HSE06 run on AlB2NSb2 in P3m1 finished: ΔHf = 0.01 eV per atom